{"compound": "Na₃U₂VSe₆", "space_group": "C2/m, #12", "method": "r2SCAN meta-GGA", "N_v at room temperature [cm^-3]": 2.5e+20, "spacing between the uppermost valence band and the next one of like spin [eV]": 0.06, "absolute energy difference between the majority- and minority-spin VBMs [eV]": 1.81}
{"compound": "NpP₂O₇", "space_group": "Pa-3, #205", "method": "r2SCAN meta-GGA", "N_v at room temperature [cm^-3]": 3.5e+20, "spacing between the uppermost valence band and the next one of like spin [eV]": 0.00, "absolute energy difference between the majority- and minority-spin VBMs [eV]": 1.67}
{"compound": "Rb₂CeBr₈", "space_group": "C2/m, #12", "method": "r²SCAN+rVV10", "N_v at room temperature [cm^-3]": 1.6e+20, "ΔE(VB1–VB2) [eV]": 0.43}
{"compound": "TlEuBr₃", "space_group": "Cmcm, #63", "method": "r²SCAN+rVV10", "N_v at room temperature [cm^-3]": 3.2e+21, "spacing between the uppermost valence band and the next one of like spin [eV]": 0.00}
{"compound": "NiCoCrO4", "space_group": "P4122", "method": "r²SCAN+U", "N_v at room temperature [cm^-3]": 4.4e+19, "spacing between the uppermost valence band and the next one of like spin [eV]": 0.22, "absolute energy difference between the majority- and minority-spin VBMs [eV]": 1.23}
{"compound": "Na₂PbNpF₈", "space_group": "Pmmm, #47", "method": "r2SCAN meta-GGA", "N_v at room temperature [cm^-3]": 1e+21, "spacing between the uppermost valence band and the next one of like spin [eV]": 0.01, "absolute energy difference between the majority- and minority-spin VBMs [eV]": 0.29}
{"compound": "K6NiCl8", "space_group": "Fm-3m", "method": "r²SCAN+U+rVV10", "N_v at room temperature [cm^-3]": 9.5e+20, "spacing between the uppermost valence band and the next one of like spin [eV]": 0.00, "absolute energy difference between the majority- and minority-spin VBMs [eV]": 0.29}
{"compound": "Rb₂Tl₃PuO₆", "space_group": "C2/m, #12", "method": "r2SCAN meta-GGA", "N_v at room temperature [cm^-3]": 3.3e+19, "spacing between the uppermost valence band and the next one of like spin [eV]": 0.55, "absolute energy difference between the majority- and minority-spin VBMs [eV]": 0.01}